Computed values

Mn₃Cr₃Ti₂O₁₆ (P1, No. 1) was studied in HSE06, where its sizes of the largest moments within atomic spheres (Mn) equals 2.68 μB and its sizes of the largest moments within atomic spheres (Cr) equals 1.73 μB.

Within HSE06, Tb₇NiI₁₂ (R3̄, No. 148) (remark: 4f moments left out) is found to have a sizes of the largest moments within atomic spheres (Tb) of 0.24 μB and a sizes of the largest moments within atomic spheres (Ni) of 0.10 μB.

CuPdTeO₆ (C2/c, No. 15) was studied in HSE06, where its sizes of the largest moments within atomic spheres (Cu) equals 0.80 μB.

Within HSE06, FeHBr₄ (Cc, No. 9) is found to have a sizes of the largest moments within atomic spheres (Fe) of 3.88 μB and a sizes of the largest moments within atomic spheres (Br) of 0.18 μB.